crystal; space group; case; functional; remark; result
InGaZnO4 in a low-density amorphous state at 5.53 g/cm³; -; "O atom (bonded to 1 In, 1 Ga and 1 Zn; 3.15 Å from the defect) at an O vacancy (charge 0; the missing O was bonded to 1 In, 1 Ga and 2 Zn; nearest metals Ga at 1.6 Å, Zn at 1.8 Å, In at 2.2 Å, Zn at 2.6 Å and Ga at 3.5 Å)"; DFT-r2SCAN; "not checked against measurements; a learned potential made the glass; with the core hole its sign may differ"; "initial-state O 1s binding-energy shift (relative to its element's mean in the defect-free film) 0.00 eV; initial-state O 1s binding-energy shift (relative to the same atom without the defect) 0.02 eV"
Au; Fm-3m; jump of one solute Ni atom into a neighboring Au vacancy, 2.92 Å jump with fractional vector 0, 0.5, 0.5; RPBE; "not checked against measurements; sensitive to the k-points; not relaxed in its magnetic state"; energy barrier 0.66 eV